- HfCuAl [Imma]: r2SCAN average Bader charge of Hf 1.09 e, average Bader charge of Cu -1.36 e, average Bader charge of Al 0.27 e
- Tl2HfI5Cl [I4mm, tetragonal]: r2SCAN+SOC r2SCAN+SOC band gap 1.75 eV
- TiVCo [Cmcm]: r2SCAN second-order elastic constant C11 299 GPa, second-order elastic constant C12 101 GPa, second-order elastic constant C13 117 GPa, second-order elastic constant C22 287 GPa, second-order elastic constant C23 112 GPa, second-order elastic constant C33 286 GPa
- Au3Ge2Bi2 [C2/m, monoclinic]: r2SCAN+rVV10 electronic density of states N(EF) with SO coupling 0.31 per eV per atom